DFT results

formula & space group & case & theory & result & observed \\
\hline
Mg$_6$V$_4$O$_{21}$As$_2$ & C2/m & - & r²SCAN & density 3.51 g/cm³; energy above competing phases 5 meV/atom; cohesive energy 5.39 eV/atom & - \\
RbNa2Nb3O9 & P3c1 & - & r2SCAN+rVV10 & density 4.88 g/cm³; energy above competing phases 25 meV/atom; cohesive energy 6.02 eV/atom & - \\
PaN & Fm-3m & - & r²SCAN & density 13.46 g/cm³; energy above competing phases -160 meV/atom; cohesive energy 7.37 eV/atom; states at Fermi level 0.55 per eV per atom & - \\
ScAcO$_3$ & R$\bar{3}$c & - & r²SCAN & density 7.67 g/cm³; energy above competing phases 7 meV/atom; cohesive energy 7.03 eV/atom & - \\
ReOsO$_6$ & P4/mmm & - & r²SCAN & density 7.50 g/cm³; cohesive energy 5.52 eV/atom; states at Fermi level 0.204 per eV per atom & - \\
half-Heusler IrHfSb & - & - & r²SCAN & density 13.09 g/cm³; energy above competing phases -280 meV/atom; cohesive energy 6.39 eV/atom & - \\
GaMo3Te3 & P63/m & - & r²SCAN & density 7.07 g/cm³; energy above competing phases 81 meV/atom; cohesive energy 4.01 eV/atom & - \\
CsSnVO4 & P3m1 & - & r2SCAN+rVV10 & density 4.05 g/cm³; energy above competing phases 41 meV/atom; cohesive energy 5.18 eV/atom & - \\
cubic Sn$_3$Y & - & - & r²SCAN & density 7.14 g/cm³; energy above competing phases 82 meV/atom; cohesive energy 3.87 eV/atom; states at Fermi level 0.60 per eV per atom & - \\
strontium metatantalate (SrTa$_2$O$_6$) & P$\bar{3}$1m & - & r²SCAN & density 6.98 g/cm³; energy above competing phases 36 meV/atom; cohesive energy 7.12 eV/atom & - \\
Ca3Y5Cu2Zn2 & P4/mmm & - & r²SCAN & density 4.16 g/cm³; cohesive energy 3.30 eV/atom & - \\
CsCl-type indium monotelluride & - & - & r2SCAN+rVV10 & density 7.17 g/cm³; energy above competing phases 322 meV/atom; cohesive energy 2.69 eV/atom; states at Fermi level 0.58 per eV per atom & InTe (tetragonal, I4/mcm): density = 6.29 g/cm³ \\
RbNbWO6 & P212121 & no spin & r²SCAN & density 5.42 g/cm³; cohesive energy 6.19 eV/atom & - \\
In$_2$MgLi$_2$ & R$\bar{3}$m & - & r²SCAN & density 4.49 g/cm³; energy above competing phases 51 meV/atom; cohesive energy 2.19 eV/atom; states at Fermi level 0.22 per eV per atom & - \\
NaCa3Pd4N4 & P4/mmm & - & r2SCAN+rVV10 & density 5.42 g/cm³; energy above competing phases 144 meV/atom; cohesive energy 4.18 eV/atom; states at Fermi level 0.42 per eV per atom & - \\
TaHgS$_2$ & Pmc2$_1$ & - & r2SCAN+rVV10 & density 8.62 g/cm³; energy above competing phases -18 meV/atom; cohesive energy 4.73 eV/atom; states at Fermi level 0.44 per eV per atom & - \\
β-zirconium diiodide & - & - & vdW-DF3-opt2 & density 6.07 g/cm³; energy above competing phases -70 meV/atom & - \\
Li$_2$SeCl$_6$ & C2 & - & r2SCAN+rVV10 & density 2.58 g/cm³; cohesive energy 2.72 eV/atom & - \\
Sn$_9$P$_8$S & I4/mmm & - & GGA-PBEsol & density 5.88 g/cm³; states at Fermi level 0.40 per eV per atom & - \\
thallium indium diselenide (TlInSe$_2$) & C2/m & - & r2SCAN+rVV10 & density 7.47 g/cm³; cohesive energy 3.23 eV/atom & TlInSe2 (tetragonal, I4/mcm): density = 7.18 g/cm³ (single crystal, 293 K) \\
Y$_2$C$_2$O$_{10}$S & C2 & - & r²SCAN & density 3.13 g/cm³; energy above competing phases 45 meV/atom; cohesive energy 6.00 eV/atom & - \\
CaZrO3 & R3c & - & r²SCAN & density 4.50 g/cm³; cohesive energy 6.84 eV/atom & CaZrO3 (perovskite type, Pnma): density = 4.621 g/cm³ (X-ray cell volume) \\
ScPbAgS$_3$ & Imm2 & - & r²SCAN & density 5.54 g/cm³; energy above competing phases 80 meV/atom & - \\
Pd4In3Ga & Im-3m & - & GGA-PBEsol & density 10.56 g/cm³; states at Fermi level 0.38 per eV per atom & - \\